WVS3Se in P3m1; PBEsol+DMFT; maximum dynamically screened moment of a d shell in the paramagnetic state 0.500 μB; largest equal-time local magnetic moment of any d shell 1.820 μB; quasiparticle mass enhancement factor m*/mb 1.475